Calculated properties

r2SCAN+rVV10 run on LiPb2BiO4 in Pmmn finished: atomic volume = 18.8 A^3/atom